First-principles data

formula & symmetry & system & theory & mean transverse strain [%] \\
\hline
MgCO3 (magnesium carbonate) & P321 & uniaxial strain ∥ [0001]: +1% & r2SCAN & -0.169 \\